[r2SCAN-L] CsKGa2S4 (I422): volume = 25.6 A^3/atom
[r²SCAN] AlSbO4 (Cmmm): volume = 10.2 A^3/atom
[vdW-DF3-opt1] NaPd2 (Fd-3m): volume = 17.6 A^3/atom
[GGA-PBEsol] α-ThSi2-type lanthanum disilicide: volume = 21.0 A^3/atom